DFT results

Compound, Symmetry, Case, Functional, Result
Zr3Sb4, No. 139, "hafnium-for-zirconium substitution (Hf_{Zr}) (14-fold site), on 1 of 15 sublattice sites", r2SCAN, lattice constant a 3.853 Å; lattice constant c 22.44 Å; mean distance from the doped site to its 14 nearest neighbours 3.385 Å; change in volume per atom -0.141 %
BiKO2, No. 15, "silicon-for-bismuth substitution (Si_{Bi}), on 1 of 8 sublattice sites", vdW-DF-cx, net spin moment of the cell 0.948 μB; largest spin moment on one atom 0.224 μB